AgAuLa2Sn4 [Amm2, orthorhombic] (lattice parameters set to La2AgAuGa4 values) was studied in DFT-HSE06, where its density of states within about 0.2 eV of the Fermi energy equals 0.346 states/eV per atom.
AlPd2Y [P6_3/mmc, hexagonal] (+2% biaxial strain in (0001), no Poisson relaxation) was studied in WC, where its density of states within about 0.2 eV of the Fermi energy equals 0.574 states/eV per atom.
Within DFT-PBEsol, CoNi2Si [F-43m, cubic] is found to have a formation energy per atom of -0.38 eV per atom.
Within DFT-HSE06, ClFN2Sr4 [R-3m, rhombohedral] is found to have a calculated band-gap energy of 2.74 eV.